Computed values

Crystal & System & Functional & Remark & Result \\
\hline
beta-silicon nitride & C$_{N}$-C$_{Si}$ pair, charge 0, spin 1/2, on the N site with 3 Si at a mean 1.73 Å, about Cs symmetry, nucleus: N with 1 C at 1.53 Å and 2 Si at 1.77 Å, 2.51 Å from the atom with the most spin, mean of 2 alike & HSE06 & the sign means little, as η is near 1 & quadrupole coupling eQVzz/h of ¹⁴N -4.03 MHz; field-gradient asymmetry η 0.94 \\
aluminum nitride & Vac$_{Al}$-Vac$_{N}$ pair, charge +1, spin 1/2, about C1 symmetry, nucleus: N with 3 Al at 1.86 to 1.88 Å, with the most spin & r²SCAN on HSE06 geometries & - & quadrupole coupling eQVzz/h of ¹⁴N 5.04 MHz; net spin on the atom (in its Voronoi cell) 0.758 electrons \\